hydroxylated α-cristobalite SiO2(101) (single silanols, 4.9 OH/nm²), band of the Si-O stretch of OH bonded to Si (mixed with the bend of OH bonded to Si; motion of the slab's own bonds; 8 modes per cell) at the reacting site before the step O-H* + SiMe3Cl → O-SiMe2Cl* + CH4, supercell cross-section 1.6 nm² / r²SCAN+rVV10 (remark: such values missed their lab check in r2SCAN+rVV10) / harmonic vibrational frequency (intensity-weighted average): 919 cm⁻¹ / vibrational wavenumber in the harmonic approximation with hydrogen exchanged for deuterium: 872 cm⁻¹
amorphous InGaZnO4 slab bearing 6.9 OH per square nanometer of surface, band of the bend of OH bonded to Ga and In (the lower in wavenumber of 2 such; one mode per cell) at the reacting site after the step O-H* + O-Si(SiCl3)Cl2* → (O)2Si(SiCl3)Cl* + HCl (earlier: Si2Cl6 binds at O-H and loses Cl as HCl; SiCl3 = trichlorosilyl), supercell cross-section 1.2 nm² / PBEsol (remark: such values missed their lab check in r2SCAN+rVV10; one small patch, and a learned potential made the glass; another conformer than in r2SCAN+rVV10; the product may have lower forms; less sure, as it couples to atoms that were held) / harmonic frequency: 434 cm⁻¹
4H-SiC, carbon antisite on the silicon site complexed with a vanadium-on-silicon substitution, 4H polytype, charge +1, Cs symmetry, local vibrational mode: the highest of 6 found about its light atoms, mostly of atoms other than the defect's C, in a phonon gap / HSE06 at r²SCAN's lattice (remark: its lab check passed, but had no case like this; the defect has a further local mode, which wasn't calculated) / harmonic vibrational frequency: 714 cm⁻¹
cubic Y2O3 in #206, zirconium–oxygen complex (Zr_Y–O_i), charge -1, C1 symmetry, local vibrational mode: the 3rd highest of 3, mostly of atoms other than the defect's O / RPBE at r²SCAN's lattice (remark: its lab check passed, but had no case like this; may lie within the host's longitudinal optical band) / harmonic vibrational frequency: 619 cm⁻¹
clean (0001) surface of cobalt, band of the symmetric Co-F stretch of F bonded to two Co and Mo (mixed with the Mo-F stretch of F bonded to two Co and Mo; 2 modes per cell) at the reacting site after the step MoF6 → MoF5* + F*, supercell cross-section 0.8 nm² / r²SCAN+rVV10 (remark: such values missed their lab check in r2SCAN+rVV10; the product may have lower forms) / harmonic vibrational frequency (intensity-weighted average): 364 cm⁻¹
bare Cu(111), band of the symmetric Cu-O stretch of O bonded to three Cu (mixed with the antisymmetric Ru-O stretch of O bonded to three Cu and Ru; one mode per cell) at the reacting site after the step RuO4 → RuO3* + O*, 0.9 nm² cell / PBEsol (remark: such values missed their lab check in r2SCAN+rVV10; the product may have lower forms) / harmonic frequency: 524 cm⁻¹
cubic Sc2O3 in #206, aluminum–vacancy complex (AlSc–VSc), charge 0, C1 symmetry, local vibrational mode: the 2nd highest of 2 found about its light atoms, mostly of atoms other than the defect's Al and O / PBEsol at r²SCAN's lattice (remark: its lab check passed, but had no case like this; may lie within the host's longitudinal optical band) / harmonic vibrational frequency: 698 cm⁻¹
wurtzite GaN, silicon–nitrogen complex (Si_Ga–N_i), charge +1, Cs symmetry, local vibrational mode: the 4th highest of 11 / r2SCAN (remark: may lie within the host's longitudinal optical band) / harmonic vibrational frequency: 778 cm⁻¹ / harmonic LVM frequency ω with ³⁰Si instead of ²⁸Si as the defect Si atom: 775 cm⁻¹